Within r²SCAN+rVV10 with HSE06 band edges, CeO2(111)/SnSe2(0001) is found to have a ΔE_v (CeO2 relative to SnSe2) of -0.423 eV and a ΔE_c (CeO2 relative to SnSe2) of 1.79 eV. Ca3SiO(110)/TiO2(110) [P42/mnm] was studied in r²SCAN+rVV10 with HSE06 band edges, where its ΔE_v (Ca3SiO relative to TiO2) equals 3.33 eV and its ΔE_c (Ca3SiO relative to TiO2) equals 0.510 eV.